Calculated properties

| compound | case | functional | remark | result |
|---|---|---|---|---|
| Si(110), with one H on each top Si atom, then modified (H replaced by F: 0.8 per nm²) | recoil ejection of F from the surface, kick along the outward normal to the F atom, which has 1 F-Si bond to the surface and is outermost, 1.25 nm² cell at 0 K | r²SCAN+rVV10 on r²SCAN geometries | the same calculation in r2SCAN missed its lab check on differences between elements' cohesive energies | frozen-geometry removal energy E_rem of neutral F 5.85 eV |
| OH-covered amorphous HfO2 (6.7 nm⁻²) whose OH was then replaced by F at 1.7 nm⁻² | recoil ejection of HfF from the surface, kick along the outward normal to the group HfF as a whole, which has 5 Hf-O bonds to the surface and whose Hf lies 3.22 Å below the highest atom, 1.19 nm² cell at 0 K | PBEsol on r²SCAN geometries | not checked against measurements; a learned potential made the glass | energy cost of removing a neutral HfF group with both fragment and surface held rigid 19.44 eV |